formula, symmetry, system, functional, remark, result, experiment
PtCoMnTi, Pmmm, -, r2SCAN meta-GGA, doubtful: it relaxed to a cell whose proportions differ from the given one's by over 8%, calculated energy gap 0.0 eV, -
UPS, I4/mmm, -, N12, -, formation energy -1.3 eV atom⁻¹, -
CdPb3SSe3, P4mm, -0.5% biaxial strain in the (001) plane, WC, -, ΔE vs. the undeformed cell 0.642 meV per atom; average in-plane stress (tensile positive) -0.757 GPa, -
AgZrHf, I4mm, -, r2SCAN meta-GGA, -, θD from the mean sound velocity 269.1 K, -
MnI2, C2/m, -, HSE06+D3(BJ), -, harmonic average of the effective mass of holes over crystal directions 0.685 mₑ; max. atomic spin moment ms 4.684 Bohr magnetons, "MnI2 (CdI2 type, P-3m1): ordered moment 4.6 μB (for Mn, helimagnetic phase)"
Ag2MgGeSe4, P1, -, MS1, -, electron effective mass m* 0.10 mₑ, -
Ga2CuPS2, I-4m2, +3% uniaxial strain along [001], HSE06 hybrid DFT, -, calculated energy gap 1.6 eV, -
Fe6TiGe4Si2, P6/mmm, -, r2SCAN meta-GGA, doubtful: this method may have relaxed the cell to another structure than the given one, atomic volume 13 A^3/atom, -
PbSnZnTe3, Imm2, -, HSE06 hybrid DFT, -, electronic density of states near the Fermi level (within about 0.2 eV) 0.068 states/eV per atom, -
WNbTa6C4N4, Fmm2, -, r2SCAN meta-GGA, -, electronic density of states near the Fermi level (within about 0.4 eV) 0.426 states/eV per atom, -
In2Si2S5O, Cm, -, r2SCAN meta-GGA, -, atomic volume 20 A^3/atom, -
Cu2Au8Mn, C2/m, -, WC, -, electronic density of states near the Fermi level (within about 0.4 eV) 0.307 states/eV per atom; spin polarization near EF -7.98 %; max. atomic spin moment ms 4.131 Bohr magnetons, -